low-density amorphous InGaZnO4 (4.75 g/cm³), O atom (bonded to 1 In and 2 Zn; 3.29 Å from the defect) at interstitial H (charge -1; as H on metal; nearest metals In at 1.7 Å, Zn at 2.8 Å, Ga at 3.6 Å and Ga at 3.8 Å)
functional: r2SCAN
remark: not checked against measurements; a learned potential made the glass; usually not the lowest form at this charge; without the cell's charged background, about 0.2 eV higher per unit of positive charge; with the core hole its sign may differ
ΔEB(O 1s, initial state) with respect to the pristine-film O average: -0.71 eV
ΔEB(O 1s, initial state) with respect to the same site in the defect-free cell: -0.13 eV

amorphous In-Ga-Zn oxide (In:Ga:Zn = 10:1:1), O atom (bonded to 3 In and 1 Ga; to 2 In and 1 Ga without the defect; 2.83 Å from the defect) at an O vacancy holding one H (charge -1; as H on metal; the missing O was bonded to 2 In and 1 Ga; nearest metals Ga at 2.0 Å, In at 2.7 Å, In at 3.0 Å, In at 3.1 Å and In at 3.4 Å)
functional: r2SCAN
remark: not checked against measurements; a learned potential made the glass; it may ionize in a larger cell; metals trap two of the electrons, and in HSE06 such forms are almost never as stable as charge +1; includes a lasting rearrangement of the glass; without the cell's charged background, about 0.2 eV higher per unit of positive charge; with the core hole its sign may differ
ΔEB(O 1s, initial state) with respect to the pristine-film O average: 0.50 eV
ΔEB(O 1s, initial state) with respect to the same site in the defect-free cell: 0.64 eV

In-Ga-Zn oxide (amorphous, 2:1:1 metal atomic ratio), O atom (bonded to 1 In, 2 Ga and 1 Zn; 3.95 Å from the defect) at interstitial H (charge -1; as H on metal; nearest metals Ga at 1.6 Å, In at 2.1 Å, Ga at 2.9 Å, Ga at 3.3 Å and Ga at 3.7 Å)
functional: r2SCAN
remark: not checked against measurements; a learned potential made the glass; usually not the lowest form at this charge; includes a lasting rearrangement of the glass; without the cell's charged background, about 0.2 eV higher per unit of positive charge; with the core hole its sign may differ
ΔEB(O 1s, initial state) with respect to the pristine-film O average: 0.22 eV
ΔEB(O 1s, initial state) with respect to the same site in the defect-free cell: -0.06 eV

In-Ga-Zn oxide (amorphous, 5:1:6 metal atomic ratio), O atom (bonded to 2 In and 2 Zn; 3.10 Å from the defect) at an O vacancy holding one H (charge +1; as H on metal; the missing O was bonded to 3 In; nearest metals In at 2.1 Å, In at 2.3 Å, In at 2.6 Å, In at 2.9 Å and In at 3.3 Å)
functional: r2SCAN
remark: not checked against measurements; a learned potential made the glass; without the cell's charged background, about 0.2 eV higher per unit of positive charge; with the core hole its sign may differ
ΔEB(O 1s, initial state) with respect to the pristine-film O average: -0.10 eV
ΔEB(O 1s, initial state) with respect to the same site in the defect-free cell: 0.11 eV

indium zinc oxide (amorphous, 1 In per 3 Zn), O atom (bonded to 4 Zn; to 3 Zn without the defect; 2.55 Å from the defect) at an O vacancy holding one H (charge -1; as H on metal; the missing O was bonded to 1 In and 3 Zn; nearest metals Zn at 1.5 Å, Zn at 1.8 Å, In at 2.0 Å, Zn at 2.5 Å and Zn at 3.1 Å)
functional: r2SCAN
remark: not checked against measurements; a learned potential made the glass; it may ionize in a larger cell; metals trap two of the electrons, and in HSE06 such forms are almost never as stable as charge +1; without the cell's charged background, about 0.2 eV higher per unit of positive charge; with the core hole its sign may differ
ΔEB(O 1s, initial state) with respect to the pristine-film O average: -0.54 eV
ΔEB(O 1s, initial state) with respect to the same site in the defect-free cell: 0.09 eV

In-Ga-Zn oxide (amorphous, 2:1:3 metal atomic ratio), O atom (neighbours In at 2.00 Å (which has 6 O), In at 2.10 Å (6 O), In at 2.10 Å (5 O); 3.4 Å from the defect) at an O vacancy (charge 0; the missing O was bonded to 2 In and 2 Zn; nearest metals Zn at 1.6 Å, In at 1.7 Å, In at 2.4 Å, Zn at 2.4 Å and Zn at 3.7 Å)
functional: r2SCAN
remark: not checked against measurements; a learned potential made the glass; with the core hole its sign may differ
ΔEB(O 1s, initial state) with respect to the pristine-film O average: -0.57 eV
ΔEB(O 1s, initial state) with respect to the same site in the defect-free cell: -0.63 eV

In-Ga-Zn oxide (amorphous, 4:1:1 metal atomic ratio), O atom (bonded to 2 In and 1 Ga; 3.94 Å from the defect) at interstitial H (charge +1; as a hydroxyl; nearest metals In at 2.4 Å, In at 2.6 Å, In at 2.7 Å, Zn at 2.7 Å and In at 3.1 Å)
functional: r2SCAN
remark: not checked against measurements; a learned potential made the glass; without the cell's charged background, about 0.2 eV higher per unit of positive charge; with the core hole its sign may differ
ΔEB(O 1s, initial state) with respect to the pristine-film O average: 0.14 eV
ΔEB(O 1s, initial state) with respect to the same site in the defect-free cell: 0.12 eV

gallium zinc oxide (amorphous, 5 Ga per 1 Zn), O atom (bonded to 2 Ga and 1 Zn; to 3 Ga and 1 Zn without the defect; 2.42 Å from the defect) at interstitial H (charge +1; as a hydroxyl; nearest metals Ga at 2.5 Å, Ga at 2.5 Å, Zn at 2.5 Å, Zn at 2.5 Å and Ga at 2.6 Å)
functional: r2SCAN
remark: not checked against measurements; a learned potential made the glass; includes a lasting rearrangement of the glass; without the cell's charged background, about 0.2 eV higher per unit of positive charge; with the core hole its sign may differ
ΔEB(O 1s, initial state) with respect to the pristine-film O average: -0.69 eV
ΔEB(O 1s, initial state) with respect to the same site in the defect-free cell: -1.12 eV